Al$_{3}$Sb$_{2}$P (110) surface [Cmc2$_{1}$], 12.5 Å slab by PBEsol → electron affinity χ 4.0 eV
orthorhombic indium monosulfide (001) surface [Pnnm], 3.9 Å slab by PBEsol → electron affinity χ 4.2 eV
BiSbSe$_{3}$, atomically thin sheet by HSEsol → electron affinity χ 5.1 eV
PtZrHfS$_{6}$, neutral V$_{Hf}$ in a sheet, 36-atom supercell by vdW-DF2 → electron affinity χ 6.5 eV
alpha-Ga2O3 [R-3c], (0001) surface, 9.0 Å film by HSE06@PBE → electron affinity χ 3.6 eV; vs measured: Ga2O3 (C2/m): electron affinity = 4 eV
ferroelectric lithium niobate (11$\bar{2}$0) surface [R3c], 7.6 Å slab by PBEsol → electron affinity χ 4.4 eV; vs measured: LiNbO3 (R3c): electron affinity = 1.5 eV
4H-tin disulfide, atomically thin sheet, 3-layer by HSE06 → electron affinity χ 5.1 eV; vs measured: SnS2 (P-3m1): electron affinity = 4.16 eV (single crystal, 300 K, slight surface contamination, possible band bending, XPS and IPES)
chalcopyrite silver gallium sulfide (110) surface [I$\bar{4}$2d], 6.1 Å slab by PBE → electron affinity χ 4.0 eV
clinopyroxene magnesium metagermanate (001) surface [C2/c], 10.3 Å slab by vdW-DF → electron affinity χ 4.5 eV
beta-Ge3N4 [P63/m], (0001) surface, 4.6 Å film by PBEsol+D3 → electron affinity χ 5.6 eV
Cd2SeTe [P4/nmm], (100) surface, 8.3 Å film by r2SCAN → electron affinity χ 3.7 eV
CdI2-type MgBr2 [P-3m1], sheet, 4 layers by r²SCAN+D3(BJ) → electron affinity χ 2.3 eV
Sn$_{5}$S$_{7}$Se$_{3}$, atomically thin sheet by rSCAN (remark: doubtful) → electron affinity χ 5.2 eV
Bi$_{2}$SbAsSeTe$_{5}$ [Pm], atomically thin sheet, 1L by PBE+D3(BJ) → electron affinity χ 4.5 eV
Zn$_{3}$MgS$_{3}$Se (010) surface [Cm], 9.7 Å slab by HSE06+D3(BJ) → electron affinity χ 3.0 eV
gallium antimonide (110) surface, 17.1 Å slab by PBE → electron affinity χ 3.9 eV; vs measured: electron affinity = 4.06 eV (single crystal, (110) face, photoelectric threshold minus gap)